Computed values

HSE06 hybrid DFT gives a Si dangling bond (backed by three O) with added OH near the interface of SiO2 on Si(001) (3.1 Å into the amorphous SiO2 from interface 1) (remark: one site in one model; the site was built around H, so may be tight; a lower structure may be missing; not checked against measurements) a passivation reaction energy (negative if exothermic) exchanging atoms with O2 molecules and H2 molecules (Fermi level at mid-gap of Si) of -5.73 eV and a reaction energy ΔE of defect + H₂O → passivated defect + 1/2 H₂ (Fermi level at Si midgap, negative when exothermic) of -3.12 eV.